DFT results

According to r2SCAN, a film with its surfaces parallel to the (0001) planes of Mn3Sn (around 8 Å in thickness) has an average DOS within approximately ±0.2 eV of the Fermi level of 0.916 states/eV per atom, a spin polarisation of the electronic states near the Fermi level of -38.52 % and a maximum atom-resolved spin moment of 3.515 μ_B. At the rev-vdW-DF2 level, an atomically thin sheet of tetragonal Fe2SeTe (space group P4mm, No. 99) (4 layers thick) shows an average DOS within approximately ±0.2 eV of the Fermi level of 0.744 states/eV per atom, a spin polarisation of the electronic states near the Fermi level of -0.17 % and a maximum atom-resolved spin moment of 1.777 μ_B. According to PBE+D3(BJ), an atomically thin sheet of monoclinic TaMoSe4 (space group C2/m, No. 12) (1-layer) has a cleaving energy of 0.59 J m-2. According to LDA, the (010) surface of Zr3TiN2 (space group Amm2) (7.7 Å film) has a vacuum work function of 3.65 eV. At the PBEsol level, monoclinic CoPtSi2 (space group P2_1, No. 4) shows a ΔE_f of -0.53 eV/atom. According to r2SCAN+D4, an atomically thin sheet of rhombohedral BiSbTe3 (space group R3m, No. 160) (2 layers thick) (remark: doubtful) has an ionisation energy of 4.94 eV. At the PBE level, a (010)-oriented monoclinic Ga2S3 surface (film thickness 13.1 Å) shows an E_vac − E_CBM of 4.44 eV. At the PBE level, monoclinic Cd3InGaGeO8 (space group Cm, No. 8) (remark: doubtful: it includes the strain energy of another functional's geometry) shows a ΔE_f of -1.27 eV/atom.